Task: estimate the DFT (PBEsol) result for diffusion of the pair of substitutional As and a vacancy on Si sites along the (112)[1-10] symmetric tilt grain boundary in C11b WSi2 (remark: not checked against measurements).
Answer: defect segregation energy, E_seg, from the WSi2 bulk to the boundary (negative for attraction) -1.89 eV

Task: estimate the HSE06 hybrid DFT result for Al_{Zn}–Va_{S} in sphalerite (zinc(II) sulfide) (most favourable atomic arrangement for each defect charge) (remark: the pair may not be bound; not checked against measurements).
Answer: lowest principal value of the elastic dipole tensor for q = +3, EF = E_VBM (positive = expansive) 13.2 eV, intermediate principal component of the defect elastic dipole in charge state +3, Fermi energy at the valence-band maximum, positive for a defect that expands the host 13.2 eV and largest elastic dipole eigenvalue at charge +3, Fermi energy at the valence-band maximum (positive if the lattice expands) 15.0 eV